Computed values

r2SCAN+rVV10 predicts that tetragonal (P42/nmc) ZrO2 with Se on 1.56% of the anion sites (relaxed lattice, Zr₃₂O₆₃Se simulation cell) (remark: the tetragonal cell is distorted, and is tetragonal only on average) has an ECN of Zr of 6.3, a mean bond distance of Zr to its bonded neighbours of 2.143 Å, an ECN of O of 3.2, a mean bond distance of O to its bonded neighbours of 2.144 Å, an ECN of Se of 3.9 and a mean bond distance of Se to its bonded neighbours of 2.570 Å.